Computed values

Al$_{5}$AuLa (P4/mmm) was studied in PBEsol, where its room-temperature resistivity equals 22 μΩ-cm.